Calculated properties

* actinium gallium oxide AcGaO3 (R-3c, rhombohedral): r2SCAN volume 12.3 Å³/atom
* IrInSn (F-43m): r2SCAN volume 21.3 Å³/atom
* sodium mercury tin sulfide Na2HgSnS4 (I-4, tetragonal): r2SCAN+rVV10 volume 26.2 Å³/atom
* actinium carbide AcC6 (P6/mmm, hexagonal): PBEsol volume 11.7 Å³/atom
* Ba2TaN3 (C2/c): r2SCAN volume 20.3 Å³/atom
* mercury aluminum fluoride HgAlF4 (P-1, triclinic): r2SCAN+D4 volume 14.4 Å³/atom
* sodium thallium antimonide Na3Tl5Sb (P6_3/mcm, hexagonal): r2SCAN volume 28.1 Å³/atom
* magnesium copper zinc germanide MgCu2ZnGe2 (P4/nmm, tetragonal): r2SCAN volume 15.6 Å³/atom